DFT results

Within HSE06 ΔSCF on r2SCAN+rVV10 geometries, an O atom (in ClMoO2; bonded to Mo, and to Hf of the surface; one of 2 alike) of the adsorbed product of the step O-H* + MoO2Cl2 → O-MoO2Cl* + HCl on hydroxylated m-HfO₂(1̄11) with terminal and bridging OH coverages of 2.3 and 2.3 nm⁻² (coverage 0.76 per nm²) (remark: its lab check passed, but had no case like this; the product may have lower forms) is found to have a core-level O 1s binding energy (from the vacuum level of the adsorbate-free surface, calibrated to one measured line) of 536.03 eV and a core-level O 1s binding-energy shift (relative to the substrate's own line) of 0.83 eV. An O atom (bonded to 2 Zr at 1.91 to 2.00 Å with an angle of 160°; 4.3 Å into the amorphous ZrO2 from the electrode's outer plane) in a stack of amorphous ZrO₂ capacitor with TiN(001) electrodes and 5.2 excess O atoms per nm² was studied in LAK ΔSCF on r2SCAN geometries (remark: atoms' shifts narrowly missed their lab check; one small model of the interface; the oxide's binding energies are probably too high), where its core-level O 1s binding energy (from the Fermi level, calibrated to one measured line) equals 529.53 eV. Within PBEsol ΔSCF on HSE06+D3(BJ) geometries, the mean line of the regular O atoms inside the amorphous SiO2 in a stack of amorphous SiO2 on monolayer MoS2 (remark: one small model of the interface) is found to have a core-level O 1s binding energy (from the valence band maximum of monolayer MoS2, calibrated to one measured line) of 531.82 eV. Within PBEsol ΔSCF on r2SCAN+rVV10 geometries, a surface O atom (bonded to Ga and In, and to In of the adsorbate; 0.8 Å below the adsorbate-free surface's top heavy atom; one of 2 alike) beside reacted InEt3 (split into C4H10In (on O) and C2H5 (on In)) on bare amorphous InGaZnO4 (coverage 0.86 per nm²) (remark: its lab check passed, but had no case like this; one small patch, and a learned potential made the glass; other products may be lower) is found to have a core-level O 1s binding energy (from the vacuum level of the adsorbate-free surface, calibrated to one measured line) of 536.06 eV and a core-level O 1s binding-energy shift (relative to the substrate's own line) of -0.03 eV. Within r2SCAN ΔSCF on r2SCAN+rVV10 geometries, an O atom (bonded to C, and to Ti of the surface) of intact adsorbed benzaldehyde on TiN(111) with a complete O monolayer at the would-be N positions and 1/3 ML of H bound to O (coverage 1.08 per nm²) (remark: its lab check passed, but had no case like this; an idealized termination; a bond of the surface opens) is found to have a core-level O 1s binding energy (from the Fermi level, calibrated to one measured line) of 531.14 eV. An O atom (bonded to C and Pd; one of 4 alike) of gaseous bis(acetylacetonato)palladium (Pd(acac)2) (isolated molecule) was studied in r2SCAN ΔSCF on r2SCAN+rVV10 geometries (remark: its lab check passed, but lacked some of these elements), where its core-level O 1s binding energy (from the vacuum level, calibrated to one measured line) equals 537.12 eV, its core-level O 1s binding-energy shift (relative to O bonded to 2 H in gaseous H2O) equals -2.78 eV, its initial-state part of the O 1s shift (relative to O bonded to 2 H in gaseous H2O) equals 0.20 eV and its final-state (screening) part of the O 1s shift (relative to O bonded to 2 H in gaseous H2O) equals -2.98 eV. A surface O atom (bonded to H and 2 La, and to Hf of the adsorbate; level with the adsorbate-free surface's top heavy atom) beside the adsorbed product of the step O-H* + O-Hf(NEtMe)3* → (O)2Hf(NEtMe)2* + HNEtMe (earlier: Hf(NEtMe)4 binds at O-H and loses NEtMe as HNEtMe) on hydroxylated (0001) surface of hexagonal La₂O₃ with 10.0 OH groups per nm² (coverage 0.83 per nm²) was studied in PBEsol ΔSCF on r2SCAN+rVV10 geometries (remark: its lab check passed, but had no case like this; one of several forms of this termination; the surface is metastable, as it has a lower form; the product may have lower forms; a little less sure, as it converged slowly), where its core-level O 1s binding energy (from the vacuum level of the adsorbate-free surface, calibrated to one measured line) equals 534.90 eV. An O atom (bonded to Ru) of intact adsorbed RuO4 on Ir(111) slab with a p(2×2) array of O adatoms in threefold fcc positions (¼ monolayer) (coverage 0.98 per nm²) was studied in PBEsol ΔSCF on r2SCAN+rVV10 geometries (remark: its lab check passed, but had no case like this; a bond of the surface opens), where its core-level O 1s binding energy (from the Fermi level, calibrated to one measured line) equals 529.55 eV. Within PBEsol ΔSCF on r2SCAN+rVV10 geometries, a surface O atom (bonded to Si, and to Hf of the adsorbate; 0.3 Å below the adsorbate-free surface's top heavy atom) beside the adsorbed product of the step O-Hf(C5H5)(NMe2)2* + HCOOH → O-Hf(C5H5)(NMe2)(O2CH)* + HNMe2 (earlier: HfCp(NMe2)3 binds at O-H and loses NMe2 as HNMe2) on α-cristobalite SiO2(101) with 4.9 single silanols per nm² (coverage 0.61 per nm²) (remark: its lab check passed, but had no case like this; the product may have lower forms) is found to have a core-level O 1s binding energy (from the vacuum level of the adsorbate-free surface, calibrated to one measured line) of 536.44 eV and a core-level O 1s binding-energy shift (relative to the substrate's own line) of -1.50 eV. An O atom (bonded to 3 Hf at 2.09 to 2.15 Å; 4.3 Å into the amorphous HfO2 from the electrode's outer plane) in a stack of amorphous HfO₂ capacitor with TaN(001) electrodes and 4.8 excess O atoms per nm² was studied in PBEsol ΔSCF on r2SCAN geometries (remark: atoms' shifts narrowly missed their lab check; one small model of the interface; the stack has a lower, rebuilt form; the oxide's binding energies are probably too high), where its core-level O 1s binding energy (from the Fermi level, calibrated to one measured line) equals 530.86 eV. A surface O atom (bonded to 3 Ru, and to Ti of the adsorbate; 0.3 Å above the adsorbate-free surface's top heavy atom; one of 2 alike) beside the adsorbed product of the step Ti(NMe2)4 → Ti(NMe2)3* + NMe2* on Ru(0001)-p(2×2)-O (θ = 1/4, hcp sites) (coverage 0.99 per nm²) was studied in PBEsol ΔSCF on r2SCAN+rVV10 geometries (remark: its lab check passed, but had no case like this; the product may have lower forms), where its core-level O 1s binding energy (from the Fermi level, calibrated to one measured line) equals 530.86 eV. A surface O atom (bonded to H and Al, and to Sn of the adsorbate; donating 2 H bonds to O; 0.4 Å above the adsorbate-free surface's top heavy atom) beside intact adsorbed SnBr4 on hydroxylated α-Al2O3(0001), with 15.3 bridging OH per nm² (coverage 0.73 per nm²) was studied in HSE06 ΔSCF on r2SCAN+rVV10 geometries (remark: its lab check passed, but had no case like this; a bond of the surface opens), where its core-level O 1s binding energy (from the vacuum level of the adsorbate-free surface, calibrated to one measured line) equals 536.36 eV and its core-level O 1s binding-energy shift (relative to the substrate's own line) equals 2.20 eV. The mean line of the regular O atoms inside the amorphous GeO2 in a stack of nitrided GeO₂ layer on (001)-oriented Ge was studied in HSE06 ΔSCF (remark: one small model of the interface), where its core-level O 1s binding energy (from the valence band maximum of Ge, calibrated to one measured line) equals 531.30 eV. Within PBEsol ΔSCF on r2SCAN+rVV10 geometries, a surface O atom (bonded to 2 Mo, and to Si of the adsorbate; 0.5 Å above the adsorbate-free surface's top heavy atom) beside reacted Si(OEt)4 (split into C6H15O3Si (on Mo and O) and C2H5O (on Mo)) on Mo(110) surface with a 1/2 ML (2×1) oxygen overlayer in threefold sites (coverage 0.89 per nm²) (remark: its lab check passed, but had no case like this; other products may be lower) is found to have a core-level O 1s binding energy (from the Fermi level, calibrated to one measured line) of 531.40 eV. An O atom (in C5H3F6O2; bonded to C, and to Si of the surface; accepting an H bond from O) of reacted hexafluoroacetylacetone (enol) (turned into C5H3F6O2 (with H from the slab, on Si)) on hydrogen-passivated Si₀.₅Ge₀.₅(100)-2×1 surface (one H on each dimer atom) (coverage 0.82 per nm²) was studied in r2SCAN ΔSCF on r2SCAN+rVV10 geometries (remark: its lab check passed, but had no case like this; one random arrangement of the alloy; other products may be lower), where its core-level O 1s binding energy (from the vacuum level of the adsorbate-free surface, calibrated to one measured line) equals 537.02 eV. Within PBEsol ΔSCF on r2SCAN+rVV10 geometries, a surface O atom (bonded to 3 Zr, and to Zr of the adsorbate; 1.0 Å below the adsorbate-free surface's top heavy atom) beside the adsorbed product of the step O-Zr(NEtMe)3* + H2O → O-Zr(NEtMe)2(OH)* + HNEtMe (earlier: Zr(NEtMe)4 binds at O-H and loses NEtMe as HNEtMe) on OH-terminated m-ZrO₂(1̄11) (4.5 bridging OH nm⁻²) (coverage 0.75 per nm²) (remark: its lab check passed, but had no case like this; the product may have lower forms) is found to have a core-level O 1s binding energy (from the vacuum level of the adsorbate-free surface, calibrated to one measured line) of 534.73 eV and a core-level O 1s binding-energy shift (relative to the substrate's own line) of -0.10 eV. An O atom (bonded to 3 Hf at 2.06 to 2.15 Å; 3.6 Å from the defect's centre; 4.5 Å into the amorphous HfO2 from the electrode's outer plane) at Ti on Hf's site (2.1 Å into the amorphous HfO2 from the electrode's outer plane) in a stack of a-HfO₂/a-SiO₂ between TiN(001) electrodes with 1.7 extra O atoms per nm² was studied in PBEsol ΔSCF on r2SCAN geometries (remark: atoms' shifts narrowly missed their lab check; one small model of the interface; includes a wider rearrangement of the stack; the oxide's binding energies are probably too high), where its core-level O 1s binding energy (from the Fermi level, calibrated to one measured line) equals 531.16 eV. Within HSE06 ΔSCF on r2SCAN+rVV10 geometries, an O atom (in C2F3O2; bonded to C, and to Si of the surface; one of 2 alike) of reacted CF3COOH (split into C2F3O2 (on Si) and H (on Si)) on bare Si(100) in the p(2×2) buckled-dimer reconstruction (coverage 0.85 per nm²) (remark: other products may be lower) is found to have a core-level O 1s binding energy (from the vacuum level of the adsorbate-free surface, calibrated to one measured line) of 536.23 eV. Within HSE06 ΔSCF on r2SCAN+rVV10 geometries, an O atom (in ClMoO2; bonded to Mo) of reacted MoO2Cl2 (split into ClMoO2 (on Al and N) and Cl (on Al)) on clean AlN(101̄0) surface (coverage 1.08 per nm²) (remark: its lab check passed, but had no case like this; other products may be lower) is found to have a core-level O 1s binding energy (from the vacuum level of the adsorbate-free surface, calibrated to one measured line) of 535.26 eV. A surface O atom (bonded to Mo of the adsorbate; 3.0 Å above the adsorbate-free surface's top heavy atom) beside reacted MoF6 (split into F5MoO (with O from the slab, on Ti) and F (on Ti)) on anatase TiO₂(001) hydroxylated to 4.7 terminal OH groups/nm² (coverage 0.78 per nm²) was studied in r2SCAN ΔSCF on r2SCAN+rVV10 geometries (remark: its lab check passed, but had no case like this; the real surface's full reconstruction is left out; other products may be lower; less sure, as electrons probably drifted into a level that the hole pulls down), where its core-level O 1s binding energy (from the vacuum level of the adsorbate-free surface, calibrated to one measured line) equals 538.56 eV, its core-level O 1s binding-energy shift (relative to the substrate's own line) equals 2.91 eV and its final-state (screening) part of the O 1s shift (relative to the substrate's own line) equals 0.95 eV. Within PBEsol ΔSCF on r2SCAN+rVV10 geometries, a surface O atom (bonded to H and Zn, and to Zn of the adsorbate; 0.6 Å above the adsorbate-free surface's top heavy atom) beside the adsorbed product of the step O-H* + ZnEt2 → O-ZnEt* + C2H6 on (0001)-oriented wurtzite-phase ZnO, surface-hydroxylated to 5.6 bridging OH groups/nm² (coverage 0.92 per nm²) (remark: its lab check passed, but had no case like this; the slab has an unscreened polarization field; the slab's own field lowers the top's lines by roughly 0.2 eV against the substrate's; the product may have lower forms) is found to have a core-level O 1s binding energy (from the vacuum level of the adsorbate-free surface, calibrated to one measured line) of 534.74 eV and a core-level O 1s binding-energy shift (relative to the substrate's own line) of 1.22 eV. An O atom (bonded to 3 Hf at 2.10 to 2.21 Å and 1 Ti at 2.23 Å; 2.1 Å into the monoclinic HfO2(010) from the electrode's outer plane) in a stack of TiN(001)/m-HfO₂(010)/TiN(001) stack was studied in r2SCAN ΔSCF (remark: atoms' shifts narrowly missed their lab check; one small model of the interface; the stack has a lower, rebuilt form; the oxide's binding energies are probably too high), where its core-level O 1s binding energy (from the Fermi level, calibrated to one measured line) equals 531.56 eV. Within HSE06 ΔSCF on r2SCAN+rVV10 geometries, an O atom (in C6MoO6; bonded to C; 5.1 Å above the adsorbate-free surface's top heavy atom) of reacted Mo(CO)6 (turned into C6H2MoNO6 (with NH2 from the slab, on Si)) on non-crystalline Si₃N₄ functionalized with NH₂ at 4.3 groups/nm² and NH at 4.3 groups/nm² (coverage 0.86 per nm²) (remark: its lab check passed, but had no case like this; one small patch, and a learned potential made the glass; the surface is metastable, as it has a lower form; other products may be lower) is found to have a core-level O 1s binding energy (from the vacuum level of the adsorbate-free surface, calibrated to one measured line) of 536.80 eV.